hybrid DFT (HSE06) gives a boron–zirconium defect pair (B_Si–Zr_Si) in α-quartz silica (ground-state configuration in each charge state) (remark: the supercell may bias an open shell's anisotropy; it may have changed its form; not checked against measurements) a strain-induced shift in formation energy under +2% in-plane biaxial strain on (001), charge state q = 0 of -43 meV.
r2SCAN molecular dynamics gives the recoil ejection of HfBr from the surface of hydroxylated monoclinic HfO2(-111) (2.3 terminal and 2.3 bridging OH per nm²) with OH replaced by Br at 3.1 per nm² (HfBr (bridging ligands included) given a 23.82 eV kick normal to and out of the surface, 5 Hf-O, 1 Hf-Br and 1 Br-Hf bonds to the surface, Hf lying 2.05 Å below the top atom, 1.31 nm² lateral cell, 0 K, one MD run, desorbing fragment = kicked atoms with retained ligands, minus any that broke loose) a μ of the departing fragment within its integration spheres at 127.3 fs of 0.00 μB, a μ of the departing fragment within its integration spheres at 182.8 fs of 0.00 μB, a μ of the departing fragment within its integration spheres at 238.3 fs of 0.00 μB and a μ of the departing fragment within its integration spheres at 284.8 fs of 0.00 μB.